Calculated properties

am-InGaZnO4, O atom (bonded to 1 In and 2 Ga; 1.80 Å from the defect) at interstitial H (charge +1; as a hydroxyl; nearest metals In at 2.3 Å, Ga at 2.4 Å, In at 2.5 Å, Ga at 2.6 Å and Ga at 2.9 Å)
functional: r²SCAN
remark: not checked against measurements; a learned potential made the glass; without the cell's charged background, about 0.2 eV higher per unit of positive charge; with the core hole its sign may differ
ΔEB(O 1s, initial state) with respect to the pristine-film O average: 0.16 eV
initial-state ΔBE(O 1s) vs. the same atom without the defect: 0.36 eV